Computed values

* BiSbP2S2 (P1): rVV10 (remark: doubtful: the cell and its end members may not have kept one structure) energy of mixing ΔE_mix (reference states: SbPS and BiPS, both in space group P1) 3.695 meV/atom
* BiSb₃P₄S₄ (P1): N12-SX (remark: doubtful: it includes the strain energy of another functional's geometry) energy of mixing ΔE_mix (reference states: SbPS and BiPS, both in space group P1) -7.179 meV/atom